Relaxed structures from a DFT study of Zr on Co's site at the basal ⟨a⟩ edge dislocation in Co (P63/mmc)

They can include metastable forms and reference structures, such as a clean host or a free molecule. Learned potentials proposed many of the starting structures, and made any amorphous part.

The defect in the dipole's cell (Co743Zr, net moment 1230.3 μB), relaxed in RPBE with the first 506 atoms held:
744
Lattice="39.1538 0 0 0.0682 24.4975 2.1788 0 0 8.7151" pbc="T T T"
Co 9.427 5.296 0.511
Co 12.111 5.293 0.528
Co 4.012 5.225 0.642
Co 6.728 5.303 0.561
Co 14.832 5.261 0.603
Co 38.115 0.956 0.746
Co 1.569 1.085 0.725
Co 4.181 1.202 0.7
Co 14.694 1.227 0.691
Co 6.795 1.272 0.68
Co 9.428 1.291 0.673
Co 12.07 1.279 0.676
Co 25.227 4.828 0.71
Co 27.77 4.785 0.712
Co 30.311 4.782 0.713
Co 32.853 4.818 0.712
Co 22.678 4.904 0.705
Co 35.397 4.888 0.71
Co 20.113 5.01 0.694
Co 37.952 4.985 0.704
Co 1.378 5.101 0.686
Co 17.511 5.135 0.667
Co 35.516 0.841 0.763
Co 5.88 9.446 0.857
Co 10.704 9.447 0.927
Co 8.297 9.457 0.914
Co 13.114 9.45 0.887
Co 8.098 3.301 1.234
Co 10.758 3.294 1.22
Co 2.815 3.167 1.345
Co 16.056 3.208 1.316
Co 5.452 3.277 1.287
Co 13.414 3.287 1.257
Co 31.605 2.765 1.446
Co 34.178 2.823 1.438
Co 36.756 2.914 1.421
Co 0.197 3.033 1.391
Co 18.688 3.068 1.37
Co 26.546 6.84 1.409
Co 29.05 6.818 1.407
Co 31.555 6.834 1.409
Co 24.046 6.899 1.417
Co 34.058 6.886 1.416
Co 21.556 6.989 1.432
Co 36.555 6.968 1.428
Co 39.034 7.077 1.449
Co 31.516 10.929 1.363
Co 33.972 10.98 1.388
Co 36.426 11.074 1.426
Co 36.335 15.195 1.408
Co 19.091 7.109 1.463
Co 2.326 7.209 1.496
Co 16.668 7.256 1.538
Co 38.873 11.199 1.466
Co 2.159 11.333 1.507
Co 16.831 11.371 1.524
Co 38.774 15.333 1.453
Co 2.073 15.455 1.482
Co 4.541 15.55 1.504
Co 7.018 15.61 1.521
Co 9.498 15.634 1.53
Co 11.977 15.621 1.527
Co 14.454 15.571 1.511
Co 4.726 7.351 1.606
Co 4.603 11.448 1.552
Co 7.053 11.51 1.598
Co 9.497 11.519 1.625
Co 11.937 11.513 1.614
Co 14.385 11.471 1.573
Co 7.105 7.394 1.748
Co 14.284 7.38 1.679
Co 9.499 7.357 1.81
Co 11.901 7.366 1.789
Co 8.084 5.301 2.708
Co 10.768 5.293 2.689
Co 13.466 5.29 2.739
Co 2.685 5.163 2.847
Co 16.184 5.202 2.819
Co 5.364 5.279 2.782
Co 24.104 8.946 2.848
Co 26.58 8.887 2.831
Co 29.059 8.865 2.824
Co 31.539 8.88 2.83
Co 34.017 8.931 2.846
Co 33.962 13.03 2.791
Co 36.408 13.135 2.837
Co 36.248 17.255 2.838
Co 36.815 0.895 2.934
Co 0.264 1.021 2.915
Co 2.875 1.147 2.892
Co 5.487 1.244 2.867
Co 16.001 1.18 2.883
Co 8.109 1.286 2.854
Co 10.75 1.288 2.852
Co 13.384 1.26 2.861
Co 26.499 4.802 2.89
Co 29.041 4.779 2.891
Co 31.582 4.795 2.891
Co 34.124 4.849 2.89
Co 23.953 4.862 2.887
Co 36.673 4.933 2.886
Co 0.084 5.042 2.875
Co 21.398 4.954 2.88
Co 18.818 5.07 2.862
Co 21.639 9.041 2.872
Co 36.488 9.019 2.867
Co 38.945 9.135 2.894
Co 19.189 9.169 2.905
Co 2.234 9.27 2.934
Co 38.848 13.268 2.879
Co 2.138 13.397 2.919
Co 16.854 13.429 2.932
Co 38.682 17.392 2.898
Co 2 17.507 2.923
Co 4.494 17.596 2.936
Co 14.507 17.618 2.94
Co 6.996 17.656 2.944
Co 9.501 17.681 2.947
Co 12.005 17.668 2.946
Co 1.774 21.559 2.94
Co 4.356 21.657 2.92
Co 6.929 21.723 2.91
Co 12.077 21.736 2.91
Co 14.652 21.68 2.919
Co 9.502 21.751 2.907
Co 34.22 0.796 2.95
Co 16.754 9.315 2.956
Co 4.665 9.403 2.997
Co 14.325 9.43 3.032
Co 4.591 13.5 2.958
Co 14.402 13.522 2.971
Co 7.047 13.562 2.987
Co 9.499 13.581 2.998
Co 11.949 13.57 2.994
Co 35.703 21.3 3.024
Co 38.328 21.434 2.974
Co 9.501 9.449 3.107
Co 7.091 9.462 3.068
Co 11.908 9.45 3.091
Co 6.774 3.299 3.437
Co 9.428 3.297 3.399
Co 12.088 3.293 3.412
Co 1.503 3.099 3.549
Co 17.375 3.14 3.523
Co 4.133 3.23 3.496
Co 14.736 3.26 3.465
Co 32.892 2.789 3.622
Co 35.466 2.864 3.609
Co 38.051 2.971 3.586
Co 27.798 6.824 3.586
Co 30.302 6.821 3.586
Co 22.799 6.94 3.602
Co 25.295 6.865 3.591
Co 32.807 6.855 3.591
Co 35.308 6.923 3.6
Co 20.319 7.046 3.622
Co 37.798 7.02 3.615
Co 1.109 7.141 3.646
Co 32.744 10.949 3.552
Co 35.2 11.022 3.585
Co 37.65 11.134 3.625
Co 35.12 15.127 3.555
Co 37.553 15.265 3.612
Co 0.845 15.397 3.647
Co 3.142 19.59 3.646
Co 5.689 19.667 3.643
Co 8.231 19.712 3.642
Co 10.772 19.718 3.642
Co 13.314 19.685 3.644
Co 36.955 23.383 3.635
Co 0.411 23.512 3.613
Co 3.012 23.633 3.595
Co 5.606 23.722 3.579
Co 13.402 23.739 3.573
Co 15.998 23.662 3.589
Co 8.2 23.768 3.565
Co 10.802 23.773 3.561
Co 17.873 7.18 3.671
Co 3.531 7.281 3.721
Co 0.939 11.266 3.665
Co 18.051 11.304 3.68
Co 3.38 11.396 3.708
Co 15.61 11.429 3.727
Co 3.305 15.506 3.672
Co 15.69 15.533 3.68
Co 5.779 15.585 3.692
Co 8.258 15.627 3.706
Co 10.738 15.632 3.709
Co 13.216 15.601 3.699
Co 37.147 19.369 3.677
Co 0.583 19.487 3.654
Co 34.343 23.275 3.661
Co 15.473 7.331 3.782
Co 5.828 11.487 3.755
Co 8.277 11.519 3.794
Co 10.717 11.517 3.803
Co 13.16 11.499 3.775
Co 5.916 7.396 3.861
Co 13.095 7.382 3.925
Co 8.299 7.373 3.97
Co 10.701 7.354 3.988
Co 6.728 5.302 4.919
Co 9.427 5.296 4.868
Co 12.111 5.294 4.886
Co 14.694 1.227 5.049
Co 6.795 1.272 5.037
Co 9.428 1.291 5.031
Co 12.07 1.279 5.034
Co 1.378 5.101 5.043
Co 17.511 5.135 5.024
Co 4.011 5.226 4.999
Co 14.831 5.261 4.96
Co 25.342 8.911 5.017
Co 27.82 8.871 5.004
Co 30.299 8.868 5.004
Co 32.779 8.901 5.016
Co 22.87 8.989 5.038
Co 35.254 8.971 5.035
Co 35.186 13.076 4.993
Co 37.628 13.2 5.037
Co 35.048 17.182 4.961
Co 35.516 0.841 5.121
Co 38.115 0.956 5.104
Co 1.569 1.085 5.083
Co 4.181 1.202 5.058
Co 25.227 4.828 5.067
Co 27.77 4.785 5.07
Co 30.311 4.782 5.07
Co 32.853 4.818 5.07
Co 22.678 4.904 5.063
Co 35.397 4.888 5.068
Co 20.113 5.01 5.052
Co 37.952 4.985 5.061
Co 20.412 9.102 5.065
Co 37.719 9.074 5.058
Co 1.014 9.201 5.09
Co 17.97 9.241 5.106
Co 3.45 9.34 5.14
Co 0.915 13.334 5.078
Co 3.363 13.453 5.117
Co 15.628 13.481 5.131
Co 37.459 17.326 5.054
Co 0.76 17.452 5.092
Co 3.245 17.555 5.109
Co 5.744 17.63 5.119
Co 13.257 17.647 5.123
Co 8.248 17.673 5.125
Co 10.753 17.679 5.126
Co 0.477 21.499 5.134
Co 3.067 21.612 5.108
Co 5.642 21.695 5.093
Co 8.215 21.742 5.087
Co 10.789 21.749 5.087
Co 13.364 21.713 5.092
Co 5.88 9.446 5.214
Co 15.539 9.382 5.171
Co 13.114 9.45 5.245
Co 5.819 13.536 5.153
Co 8.274 13.576 5.174
Co 10.724 13.579 5.176
Co 13.175 13.552 5.164
Co 37.018 21.367 5.176
Co 10.704 9.447 5.285
Co 8.297 9.457 5.272
Co 5.452 3.278 5.645
Co 8.099 3.301 5.591
Co 10.759 3.294 5.577
Co 13.414 3.287 5.615
Co 0.197 3.033 5.748
Co 18.688 3.068 5.727
Co 2.815 3.167 5.703
Co 16.056 3.208 5.674
Co 31.516 10.929 5.72
Co 33.972 10.98 5.746
Co 6.902 23.75 5.75
Co 9.5 23.775 5.739
Co 12.103 23.761 5.744
Co 31.605 2.765 5.803
Co 34.178 2.823 5.795
Co 36.756 2.914 5.778
Co 26.546 6.84 5.767
Co 29.05 6.818 5.765
Co 31.555 6.834 5.767
Co 24.046 6.899 5.774
Co 34.058 6.886 5.774
Co 21.556 6.989 5.789
Co 36.555 6.968 5.786
Co 19.091 7.109 5.82
Co 39.034 7.077 5.806
Co 36.426 11.074 5.784
Co 38.873 11.199 5.823
Co 36.335 15.195 5.766
Co 38.774 15.333 5.81
Co 2.073 15.455 5.839
Co 38.447 19.429 5.842
Co 1.865 19.542 5.828
Co 4.416 19.633 5.823
Co 6.96 19.694 5.821
Co 9.501 19.72 5.82
Co 12.043 19.706 5.822
Co 14.587 19.655 5.824
Co 35.649 23.324 5.827
Co 38.261 23.447 5.803
Co 1.712 23.575 5.783
Co 4.309 23.683 5.766
Co 14.7 23.706 5.76
Co 2.326 7.209 5.854
Co 16.668 7.256 5.895
Co 2.159 11.333 5.865
Co 4.603 11.448 5.91
Co 16.831 11.371 5.882
Co 14.385 11.471 5.93
Co 4.541 15.55 5.861
Co 7.018 15.61 5.879
Co 9.498 15.634 5.888
Co 11.977 15.621 5.884
Co 14.454 15.571 5.869
Co 35.831 19.305 5.878
Co 4.726 7.352 5.964
Co 14.284 7.38 6.036
Co 7.053 11.51 5.956
Co 9.497 11.519 5.982
Co 11.937 11.513 5.972
Co 7.105 7.393 6.106
Co 11.901 7.366 6.147
Co 9.498 7.357 6.167
Co 10.768 5.293 7.047
Co 5.364 5.28 7.14
Co 8.084 5.301 7.065
Co 13.467 5.29 7.097
Co 33.962 13.03 7.148
Co 2.875 1.147 7.249
Co 5.487 1.244 7.225
Co 16.001 1.18 7.24
Co 8.109 1.286 7.211
Co 10.75 1.288 7.21
Co 13.385 1.26 7.218
Co 26.499 4.802 7.247
Co 29.041 4.779 7.249
Co 31.582 4.795 7.249
Co 34.124 4.849 7.248
Co 23.953 4.862 7.244
Co 36.673 4.933 7.244
Co 0.084 5.042 7.233
Co 21.398 4.954 7.237
Co 18.818 5.07 7.22
Co 2.685 5.163 7.205
Co 16.184 5.202 7.176
Co 24.104 8.946 7.205
Co 26.58 8.887 7.188
Co 29.059 8.865 7.181
Co 31.539 8.88 7.188
Co 34.017 8.931 7.204
Co 21.639 9.041 7.229
Co 36.488 9.019 7.225
Co 36.408 13.135 7.194
Co 38.848 13.268 7.237
Co 36.248 17.255 7.195
Co 34.22 0.796 7.308
Co 36.815 0.895 7.292
Co 0.264 1.021 7.273
Co 38.945 9.135 7.252
Co 19.189 9.169 7.262
Co 2.234 9.27 7.291
Co 16.754 9.314 7.314
Co 2.138 13.397 7.276
Co 16.854 13.429 7.289
Co 4.591 13.5 7.315
Co 14.402 13.522 7.328
Co 7.047 13.562 7.345
Co 38.682 17.392 7.256
Co 2 17.507 7.28
Co 4.494 17.596 7.293
Co 14.507 17.618 7.297
Co 6.996 17.656 7.302
Co 9.501 17.681 7.305
Co 12.005 17.668 7.304
Co 38.328 21.434 7.332
Co 1.774 21.558 7.298
Co 4.356 21.658 7.278
Co 6.929 21.723 7.268
Co 12.077 21.736 7.267
Co 14.652 21.68 7.276
Co 9.502 21.751 7.265
Co 4.665 9.403 7.354
Co 14.325 9.43 7.389
Co 7.091 9.461 7.426
Co 11.908 9.45 7.449
Co 9.499 13.581 7.356
Co 11.949 13.57 7.351
Co 35.703 21.3 7.382
Co 9.501 9.449 7.464
Co 6.773 3.299 7.794
Co 9.428 3.296 7.756
Co 12.088 3.293 7.769
Co 14.736 3.26 7.823
Co 38.051 2.971 7.944
Co 1.503 3.099 7.906
Co 17.375 3.14 7.881
Co 4.133 3.23 7.853
Co 27.798 6.824 7.944
Co 30.302 6.821 7.944
Co 25.295 6.865 7.948
Co 32.807 6.855 7.948
Co 32.744 10.949 7.909
Co 35.2 11.022 7.943
Co 35.12 15.127 7.912
Co 5.605 23.722 7.937
Co 13.402 23.739 7.93
Co 15.998 23.662 7.947
Co 8.2 23.768 7.922
Co 10.802 23.773 7.919
Co 32.892 2.789 7.979
Co 35.466 2.864 7.967
Co 22.799 6.94 7.959
Co 35.308 6.923 7.958
Co 20.319 7.046 7.98
Co 37.798 7.02 7.973
Co 1.109 7.141 8.003
Co 17.873 7.18 8.028
Co 37.65 11.134 7.982
Co 0.939 11.266 8.022
Co 18.051 11.304 8.037
Co 37.553 15.265 7.969
Co 0.845 15.397 8.005
Co 3.305 15.506 8.03
Co 15.69 15.532 8.037
Co 5.779 15.585 8.049
Co 37.147 19.368 8.035
Co 0.583 19.487 8.012
Co 3.142 19.59 8.003
Co 5.689 19.667 8
Co 8.231 19.712 7.999
Co 10.772 19.718 8
Co 13.314 19.685 8.001
Co 34.343 23.275 8.018
Co 36.955 23.383 7.993
Co 0.411 23.512 7.971
Co 3.012 23.633 7.953
Co 3.531 7.281 8.078
Co 15.473 7.33 8.139
Co 3.38 11.396 8.066
Co 15.61 11.429 8.085
Co 5.828 11.487 8.112
Co 13.16 11.5 8.132
Co 8.258 15.627 8.063
Co 10.738 15.632 8.067
Co 13.216 15.601 8.056
Co 5.916 7.397 8.218
Co 8.276 11.519 8.152
Co 10.717 11.517 8.16
Co 8.298 7.372 8.327
Co 10.701 7.354 8.346
Co 13.095 7.382 8.282
Co 35.186 13.076 9.35
Co 35.048 17.182 9.318
Co 25.342 8.911 9.374
Co 27.82 8.871 9.362
Co 30.299 8.868 9.361
Co 32.779 8.901 9.373
Co 22.87 8.989 9.395
Co 35.254 8.971 9.392
Co 20.412 9.102 9.423
Co 37.719 9.074 9.416
Co 1.014 9.201 9.448
Co 37.628 13.2 9.395
Co 0.915 13.334 9.435
Co 37.459 17.326 9.411
Co 0.76 17.452 9.449
Co 5.642 21.695 9.45
Co 8.215 21.742 9.444
Co 10.789 21.749 9.444
Co 13.364 21.713 9.449
Co 17.97 9.241 9.464
Co 3.45 9.34 9.498
Co 15.539 9.382 9.529
Co 3.363 13.453 9.475
Co 5.819 13.536 9.511
Co 15.628 13.481 9.489
Co 8.274 13.576 9.531
Co 10.724 13.579 9.534
Co 13.175 13.551 9.521
Co 3.245 17.555 9.466
Co 5.744 17.63 9.477
Co 13.257 17.647 9.48
Co 8.248 17.673 9.482
Co 10.753 17.679 9.484
Co 37.018 21.367 9.533
Co 0.477 21.499 9.492
Co 3.066 21.612 9.465
Co 1.712 23.575 10.14
Co 4.309 23.683 10.124
Co 6.902 23.75 10.108
Co 14.7 23.706 10.117
Co 9.5 23.776 10.097
Co 12.103 23.761 10.102
Co 35.831 19.305 10.236
Co 38.447 19.429 10.2
Co 1.865 19.542 10.185
Co 4.416 19.632 10.18
Co 6.96 19.694 10.178
Co 9.501 19.72 10.178
Co 12.043 19.706 10.179
Co 14.587 19.655 10.181
Co 35.649 23.324 10.184
Co 38.261 23.447 10.16
Co 19.924 0.988 0.742
Co 17.308 1.122 0.717
Co 27.733 0.749 0.798
Co 30.333 0.733 0.793
Co 25.128 0.77 0.779
Co 32.927 0.765 0.779
Co 22.529 0.874 0.765
Co 33.904 15.072 1.341
Co 23.883 2.838 1.433
Co 26.455 2.775 1.445
Co 29.035 2.756 1.447
Co 21.294 2.943 1.408
Co 26.616 10.93 1.364
Co 29.066 10.915 1.357
Co 24.159 10.989 1.39
Co 21.709 11.092 1.433
Co 21.814 15.218 1.414
Co 19.268 11.233 1.478
Co 19.375 15.363 1.458
Co 16.922 15.483 1.488
Co 26.685 17.091 2.599
Co 29.082 17.137 2.556
Co 31.479 17.102 2.597
Co 29.07 12.977 2.728
Co 31.513 12.98 2.75
Co 24.262 17.004 2.739
Co 33.856 17.119 2.716
Co 24.178 13.026 2.795
Co 26.628 12.974 2.75
Co 21.73 13.147 2.836
Co 21.906 17.294 2.839
Co 21.226 0.922 2.928
Co 18.614 1.057 2.907
Co 19.295 13.3 2.886
Co 19.466 17.42 2.898
Co 16.996 17.534 2.923
Co 17.228 21.59 2.932
Co 26.426 0.749 2.973
Co 29.035 0.731 2.973
Co 31.633 0.743 2.964
Co 23.833 0.812 2.954
Co 22.492 21.292 3.014
Co 19.828 21.469 2.963
Co 27.754 21.205 3.121
Co 30.433 21.203 3.115
Co 33.075 21.209 3.072
Co 25.12 21.297 3.176
Co 27.874 15.041 3.437
Co 30.279 15.038 3.44
Co 27.843 10.918 3.538
Co 30.29 10.919 3.537
Co 25.463 15.028 3.488
Co 32.693 15.039 3.487
Co 25.17 2.804 3.619
Co 27.746 2.757 3.624
Co 30.321 2.756 3.625
Co 22.59 2.884 3.599
Co 19.995 3.002 3.569
Co 22.932 11.036 3.591
Co 25.388 10.955 3.554
Co 20.487 11.159 3.635
Co 23.01 15.108 3.569
Co 20.593 15.295 3.615
Co 15.856 19.616 3.646
Co 21.211 23.405 3.625
Co 18.597 23.547 3.605
Co 18.15 15.427 3.653
Co 34.502 19.244 3.73
Co 20.981 19.398 3.667
Co 18.405 19.518 3.65
Co 26.482 23.249 3.68
Co 29.111 23.213 3.684
Co 31.738 23.223 3.68
Co 23.816 23.304 3.661
Co 23.613 19.216 3.815
Co 31.801 19.192 3.81
Co 26.549 19.197 3.925
Co 29.149 19.198 3.863
Co 27.882 17.127 4.738
Co 30.285 17.125 4.746
Co 25.473 17.139 4.793
Co 32.669 17.095 4.827
Co 27.851 12.976 4.914
Co 30.29 12.977 4.915
Co 32.737 12.997 4.948
Co 25.402 12.997 4.952
Co 22.954 13.084 5.001
Co 20.513 13.225 5.039
Co 23.086 17.16 4.98
Co 30.337 0.734 5.147
Co 25.13 0.778 5.138
Co 32.929 0.766 5.135
Co 22.526 0.866 5.119
Co 19.919 0.992 5.096
Co 17.306 1.123 5.074
Co 18.075 13.367 5.087
Co 20.684 17.352 5.054
Co 18.232 17.481 5.092
Co 15.751 17.579 5.111
Co 18.52 21.533 5.121
Co 15.937 21.64 5.102
Co 27.734 0.737 5.154
Co 34.392 21.245 5.225
Co 21.13 21.4 5.156
Co 23.776 21.244 5.272
Co 26.453 21.217 5.336
Co 29.115 21.214 5.295
Co 31.761 21.2 5.274
Co 26.665 15.035 5.623
Co 29.074 15.047 5.614
Co 31.484 15.032 5.638
Co 26.616 10.93 5.721
Co 29.066 10.917 5.715
Co 24.161 10.987 5.747
Co 24.245 15.084 5.696
Co 33.906 15.071 5.699
Co 23.881 2.837 5.79
Co 26.458 2.774 5.801
Co 29.034 2.754 5.803
Co 21.294 2.942 5.765
Co 21.708 11.095 5.792
Co 19.268 11.232 5.836
Co 21.804 15.204 5.776
Co 19.372 15.361 5.816
Co 16.921 15.483 5.846
Co 19.682 19.46 5.833
Co 17.126 19.571 5.826
Co 25.142 23.24 5.843
Co 22.514 23.353 5.816
Co 19.9 23.481 5.792
Co 17.295 23.61 5.775
Co 33.152 19.204 5.948
Co 22.259 19.319 5.862
Co 27.793 23.228 5.859
Co 30.428 23.217 5.862
Co 33.044 23.243 5.851
Co 25.066 19.23 5.968
Co 27.839 19.2 6.028
Co 30.47 19.198 6.02
Co 26.673 17.104 6.921
Co 29.077 17.143 6.918
Co 31.477 17.105 6.953
Co 24.172 13.029 7.15
Co 26.636 12.979 7.103
Co 29.071 12.98 7.089
Co 31.513 12.98 7.107
Co 33.855 17.119 7.075
Co 24.299 17.153 7.07
Co 21.731 13.153 7.2
Co 19.295 13.299 7.242
Co 21.896 17.272 7.2
Co 26.429 0.745 7.324
Co 29.041 0.741 7.329
Co 31.635 0.747 7.321
Co 23.829 0.809 7.306
Co 21.222 0.934 7.285
Co 18.614 1.06 7.265
Co 19.465 17.422 7.256
Co 16.995 17.534 7.281
Co 19.812 21.475 7.315
Co 17.225 21.591 7.288
Co 33.077 21.21 7.429
Co 22.412 21.344 7.362
Co 25.115 21.18 7.522
Co 27.813 21.218 7.474
Co 30.446 21.211 7.467
Co 25.456 15.003 7.815
Co 30.278 15.04 7.797
Co 32.692 15.04 7.844
Co 27.869 15.056 7.799
Co 19.993 3.004 7.928
Co 27.842 10.918 7.895
Co 30.291 10.919 7.894
Co 22.934 11.034 7.947
Co 25.389 10.954 7.909
Co 23.031 15.146 7.911
Co 25.17 2.799 7.976
Co 27.745 2.758 7.982
Co 30.322 2.758 7.984
Co 22.591 2.884 7.958
Co 20.488 11.161 7.993
Co 20.595 15.289 7.977
Co 18.151 15.426 8.011
Co 23.536 19.265 7.991
Co 20.96 19.398 8.021
Co 18.401 19.519 8.007
Co 15.854 19.616 8.004
Co 26.465 23.236 8.016
Co 29.11 23.222 8.044
Co 31.739 23.227 8.038
Co 23.829 23.302 7.992
Co 21.203 23.42 7.986
Co 18.594 23.551 7.963
Co 26.554 19.19 8.104
Co 34.503 19.245 8.086
Co 29.153 19.214 8.209
Co 31.802 19.195 8.166
Co 25.497 16.965 9.139
Co 30.275 17.122 9.1
Co 27.858 17.178 9.105
Co 32.663 17.098 9.184
Co 25.406 12.989 9.306
Co 27.853 12.973 9.269
Co 30.291 12.978 9.273
Co 32.737 12.997 9.305
Co 22.948 13.084 9.349
Co 23.108 17.196 9.318
Co 20.513 13.228 9.399
Co 18.075 13.367 9.445
Co 20.69 17.352 9.412
Co 18.234 17.481 9.449
Co 15.752 17.578 9.468
Co 21.108 21.412 9.519
Co 23.681 21.362 9.545
Co 18.516 21.535 9.481
Co 15.936 21.64 9.46
Co 31.763 21.201 9.633
Co 34.392 21.246 9.583
Co 26.544 21.304 9.615
Co 29.136 21.226 9.657
Co 24.238 15.044 10.047
Co 26.671 15.02 9.998
Co 31.483 15.033 9.995
Co 29.072 15.052 9.964
Co 17.294 23.611 10.133
Co 22.223 19.328 10.209
Co 19.68 19.461 10.193
Co 17.125 19.57 10.184
Co 25.144 23.23 10.206
Co 30.435 23.226 10.222
Co 33.046 23.244 10.209
Co 27.812 23.252 10.231
Co 22.497 23.374 10.189
Co 19.894 23.488 10.153
Zr 25.066 19.244 10.3
Co 33.16 19.204 10.305
Co 27.915 19.215 10.401
Co 30.477 19.196 10.375
